Simulation summary

[r2SCAN+D3(BJ)] HfS2Se2Zr in Pm, two-dimensional (2D) nanosheet, 2 ML (remark: doubtful): average electron effective mass = 0.48 m_0